Calculated properties

Crystal & Space group & System & Method & Remark & Result \\
\hline
melt-quenched amorphous InGaZnO4 (quench rate 270 K/ps) & - & Zn atom (with a share of the trapped electrons; neighbours O at 1.91, 1.94 and 2.07 Å; nearest metal In at 2.66 Å; 1.99 Å from the defect) at an O vacancy with one H 3.5 Å away (charge -1; as H on metal; the missing O was bonded to 1 In and 3 Zn; the metals nearest to the vacant site are In at 1.6 Å, In at 1.8 Å, Zn at 2.0 Å, Zn at 3.6 Å and In at 3.9 Å) & r2SCAN & a learned potential made the glass; metals trap two of the electrons, and in HSE06 such forms are almost never as stable as charge +1; includes a lasting rearrangement of the glass & increase in s-electron count within the atomic sphere relative to the same atom without the defect 0.04 \\
monoclinic HfO2 & P21/c & C on O's site next to Sn on Hf's site, charge +2, on the O site with 3 Hf at 2.04 to 2.14 Å, atom: C with 3 O at 1.40 to 1.45 Å, 1 Sn at 2.09 Å and 1 Hf at 2.72 Å, part of the defect & HSE06 ΔSCF on r2SCAN geometries & such values missed their lab check & C 1s XPS chemical shift vs. interstitial C (q = +4) -3.73 eV \\
distorted form of the adsorbate-free c-TaN(100) surface & - & F atom (bonded to Ta of the surface; one of 4 alike) of reacted SF4 (split into S (on Ta) and 4 × F (on Ta)), 0.65 nm⁻² coverage & RPBE ΔSCF on r2SCAN+rVV10 geometries & its lab check passed, but had no case like this; the thin slab distorts; the surface is metastable, as it has a lower form; the slab is probably too thin, so it may be 0.4 eV off; other products may be lower & binding energy of the F 1s photoemission line (zero at the Fermi level, calibrated using one measured line) 684.14 eV \\
near-interface interstitial O atom in the Al2O3-on-GaN(0001) stack & - & 3.8 Å into a-Al2O3 from interface 1, Ga-face GaN(0001)/a-Al2O3, bonded to 2 Al + 1 O for q = 0, to 3 Al for q = -2 & HSE06 & one site in one model & total spin magnetisation in charge state 0 0.00 μ_B; closest-neighbor bond length of the O atom, to another O, charge state 0 1.450 Å; IAO charge on the oxygen atom (q = 0) -0.43 e \\
Mo growth on Mo(321) by thermal ALD with sequential exposures to MoO2(acetylacetonate)2 and N2H4 & - & doses: 10 Pa for 2 s then 100 Pa for 10 s, with 5 s purges, acac: acetylacetonate & a mean-field microkinetic model on r2SCAN+rVV10//rev-vdW-DF2 (worse than guessing on published processes) & this model missed its lab check; every site acts as a step edge in the model; the precursor already loosens a ligand as it lands; the model has no sink for the precursor's carbon, so any that stays limits growth; saturation is unsure, as dense layers rebuild the surface; no growth of Mo, with solid MoN favoured; that may be false, as this functional puts deposition too far uphill & net areal density of Mo atoms added per cycle at 100 °C 0.00 atoms/nm² \\
rutile SnO2 & - & Sn-site Al paired with Sn-site Al, charge -1, spin 1/2, about Cs symmetry, nucleus: O with 2 Al at 2.11 to 2.16 Å and 1 Sn at 2.21 Å, with the most spin & r2SCAN on HSE06 geometries & - & CQ(¹⁷O) -11.6 MHz; spin-up minus spin-down electron count in the atom's Voronoi cell 0.805 electrons \\
InF3 (01-12) surface & - & reaction In(N2H4)* + N2H4(g) → In(N2H4)2* at a top In atom (originally bonded to 6 F), surface area of 1.17 nm² per cell & r2SCAN+rVV10 & not checked against measurements; a state may be metastable & reaction energy of the ligand's uptake -1.48 eV \\
the gas-phase ligand exchange ScBr3 + Ga(CH3)3 → Sc(CH3)Br2 + Ga(CH3)2Br & - & - & PBE0-D3(BJ)//ωB97X-D3(BJ) & not checked against measurements & 298 K reaction enthalpy 55.3 kJ mol⁻¹ \\
amorphous In-Ga-Zn oxide (In:Ga:Zn = 2:3:1) & - & Ga atom (bonded to 4 O; 3.96 Å from the defect) at interstitial H (charge -1; as a hydroxyl; nearest metals Ga at 2.5 Å, In at 2.7 Å, In at 2.8 Å, In at 3.0 Å and Ga at 3.0 Å) & LAK on r2SCAN geometries & such values missed their lab check; a learned potential made the glass; it may ionize in a larger cell; metals trap two of the electrons, and in HSE06 such forms are almost never as stable as charge +1 & ⁷¹Ga quadrupole coupling constant (C_Q) 17.5 MHz \\
monoclinic HfO2(001) slab supported on non-crystalline SiO2 & - & O atom (bonded to 2 Si at 1.62 to 1.65 Å with an angle of 132°; 2.6 Å from the defect's centre; 6.3 Å into the amorphous SiO2 from the interface) at an O vacancy (charge 0; 4.9 Å into the amorphous SiO2 from the interface) in a stack & r2SCAN ΔSCF on HSE06 geometries & atoms' shifts narrowly missed their lab check; one small model of the interface & ΔBE (O 1s, same atom, with defect minus without) -0.22 eV \\
alpha-quartz GeO2 & P3121 & F on O's site next to Y on Ge's site, charge -1, spin 1/2, about C1 symmetry, nucleus: O with 1 Ge at 1.69 Å and 1 Y at 2.09 Å, 3.38 Å from the atom with the most spin & r2SCAN on HSE06 geometries & this charge is never the stable one & CQ(¹⁷O) -6.27 MHz; spin-up minus spin-down electron count in the atom's Voronoi cell 0.022 electrons \\
pristine tungsten (110) substrate & - & Cl atom (bonded to 3 W of the surface; one of 3 alike) of reacted NbCl5 (split into Cl2Nb (on W) and 3 × Cl (on W)), 0.88 nm⁻² coverage & RPBE ΔSCF on r2SCAN+rVV10 geometries & not checked against measurements; other products may be lower & ΔEB(Cl 2p3/2) + Φ(adsorbate-free surface), relative to the average over 5 Cl bonded to Nb in gaseous NbCl5 -1.54 eV \\
amorphous oxide with a metal composition of In:Ga:Zn = 3:1:2 & - & nearest metal to an H on metal at an O vacancy holding one H (charge -1; with two electrons trapped on metals) & LAK on r2SCAN geometries & such values missed their lab check, which had only other elements; a learned potential made the glass; most sites may ionize in a larger cell; some sites aren't minima in HSE06; some sites include a lasting rearrangement of the glass; most sites are probably less stable than at charge +1 & mean absolute ¹¹⁵In NQCC (C_Q) for 7 sites occupied by In 233 MHz; ¹¹⁵In C_Q magnitude (min. of 7 In sites) 133 MHz; maximum magnitude of the ¹¹⁵In quadrupolar coupling constant C_Q over 7 In sites 351 MHz; SD (1σ) of abs(C_Q) for ¹¹⁵In over 7 In sites 79 MHz; mean absolute value of C_Q(In-115) over the 4 sites bonded to 4 O plus 1 H 228 MHz; mean absolute value of C_Q(In-115) over the 3 sites bonded to 5 O plus 1 H 240 MHz \\
clean GaN(10-10) surface & - & ordered monolayer of the carboxylic acid C19H38O2 (R-COOH → RCOO* + H*, R = octadecyl, H* on a surface anion), surface density 3.04 molecules per nm², 1 in each cell & rev-vdW-DF2 & - & tail gauche bond count 0 per cell; average number of bonds anchoring the adsorbate to the surface 2 per molecule; mean molecule–substrate oxygen–gallium bond distance 1.98 Å \\
Pd2Al3 & P-3m1 & unsupported nanowire of diameter 0.82 nm with its axis along [0001], made, 17 atoms/cell, cell formula Al10Pd7, 300 K, I ∥ wire axis & PBEsol on rescaled r2SCAN geometries & not checked against measurements & G_ball 4.35 G₀; area-normalized ballistic conductance 0.647 ×10¹⁵ S/m²; ballistic conductance per area normalized to the bulk value 1.40; σ/σ_bulk in the constant relaxation time approximation with τ = τ_bulk 0.963 \\
one Ga atom on substrate-free graphene with a V6 hole (one C6 ring removed) and one F attached to each of its 6 rim atoms & - & - & HSE06+rVV10 on r2SCAN+rVV10 geometries & the same calculation in r2SCAN+rVV10 missed its lab check & energy at the penetration transition state, referenced to the free atom -0.30 eV; saddle-point energy for permeation through the sheet, relative to an adatom on the pristine sheet 0.70 eV \\
inward transport of sulfur atoms at the (100)-oriented rhodium surface & - & sulfur at 1.7 atoms/nm², surface-to-subsurface, from the lowest-energy surface site to the lowest-energy site 2.15–4.3 Å deep & r2SCAN+rVV10 + harmonic transition-state theory on rescaled rev-vdW-DF2 geometries and vibrations & not checked against measurements; the saddle leads to a state with a displaced host atom & common logarithm of the first-order rate constant (s⁻¹) at 200 °C -41.0; common logarithm of the first-order rate constant (s⁻¹) at 300 °C -31.6; common logarithm of the first-order rate constant (s⁻¹) at 400 °C -25.0 \\
amorphous Ga2O3 & - & H on metal at an O vacancy holding two H (charge 0) & LAK on r2SCAN geometries & such values missed their lab check, which had only other elements; a learned potential made the glass & mean magnitude of the ²H quadrupolar coupling constant C_Q over 16 sites 0.081 MHz; smallest absolute ²H quadrupole coupling constant C_Q among 16 sites 0.052 MHz; max. absolute ²H QCC (C_Q, 16 sites) 0.109 MHz; 1σ width of the distribution of ²H quadrupolar coupling (C_Q) magnitudes over 16 sites 0.015 MHz; mean magnitude of the nuclear quadrupole coupling constant C_Q of ²H over the 5 sites bonded to 1 Ga 0.081 MHz; mean magnitude of the nuclear quadrupole coupling constant C_Q of ²H over the 10 sites bonded to 2 Ga 0.082 MHz \\
CoSi2 & Fm-3m & one added atom of palladium, Co-site kick-out, with the displaced Co kept in the cell & PBEsol & not checked against measurements & E_f − E_f,min for Pd sites, Co-rich limit bounded by zero native defect formation energy 0.11 eV; E_f − E_f,min for Pd sites, Si-rich limit bounded by zero native defect formation energy 0.97 eV; formation energy relative to the most stable Pd site, at the midpoint of the chemical potential range 0.54 eV \\
amorphous oxide with a metal composition of In:Ga:Zn = 3:2:1 & - & Ga atom (bonded to 5 O; 3.35 Å from the defect) at an O vacancy holding one H (charge -1; as H on metal; the missing O was bonded to 2 In and 2 Ga; nearest metals Ga at 1.6 Å, Ga at 1.7 Å, In at 2.5 Å, In at 2.9 Å and In at 3.5 Å) & LAK on r2SCAN geometries & such values missed their lab check; a learned potential made the glass; metals trap two of the electrons, and in HSE06 such forms are almost never as stable as charge +1; includes a lasting rearrangement of the glass & ⁷¹Ga quadrupole coupling constant (C_Q) -21.6 MHz \\
Pb2ZrTiO6 & R3m & Zr-site Fe & DD-RSH-CAM & - & Fe–O nearest-neighbour bond length for charge +2 1.99 Å; magnitude of the Fe displacement from its lattice site for defect charge +2 0.35 Å; Fe–O nearest-neighbour bond length for charge -1 1.91 Å; magnitude of the Fe displacement from its lattice site for defect charge -1 0.17 Å; Fe–O nearest-neighbour bond length for charge -2 2.01 Å; magnitude of the Fe displacement from its lattice site for defect charge -2 0.10 Å \\
a-InGaZnO (In:Ga:Zn = 1:3:6) with one O atom replaced by F & - & O site originally coordinated by Ga (1.93 Å) and three Zn (1.96, 1.99 and 2.05 Å) & HSE06 & a learned potential made the glass; not checked against measurements; one site in one model; includes a lasting rearrangement of the glass & Fermi level, counted upwards from the conduction band minimum, at which the ion takes two electrons and parts into a neutral O vacancy and a distant ion (charge +1) 0.66 eV \\
gallium zinc oxide (amorphous, 1 Ga per 1 Zn) & - & Ga atom (bonded to 5 O; to 4 O without the defect; 2.78 Å from the defect) at interstitial H (charge +1; as a hydroxyl; nearest metals Zn at 2.2 Å, Zn at 2.5 Å, Ga at 2.7 Å, Zn at 2.7 Å and Ga at 2.8 Å) & r2SCAN & such values missed their lab check; a learned potential made the glass; includes a lasting rearrangement of the glass & ⁷¹Ga quadrupole coupling constant (C_Q) 11.0 MHz; asymmetry ηQ of the quadrupole coupling tensor 0.44 \\
periclase (MgO) & - & O-site P, neutral charge state with 1 unpaired electron & r2SCAN + T-matrix & not checked against measurements; leaves out scattering by the defect's spin or reorientation; the change in the bonds probably reaches beyond the atoms calculated & frequency of the lowest phonon-scattering resonance, sharp or broad, determined from scattering phase shifts 5.9 THz \\